DFT results

revPBE run on rhombohedral TiBaO3 (remark: doubtful: it includes the strain energy of another functional's geometry) finished: energy difference ΔE with respect to the P4mm phase = -2.47 meV atom⁻¹
DFT-PBEsol run on cubic perovskite TiPbO3, started as Pmmm finished: energy difference ΔE with respect to the P4mm phase = 15.91 meV atom⁻¹